At the PBEsol level, RbGaHf2O6 (space group P4/mmm) shows an electron band mass of 0.44 m0. According to r2SCAN+rVV10, Rh2B3 (space group P6_3/mmc) has a volume per atom of 9.7 Å^3/atom.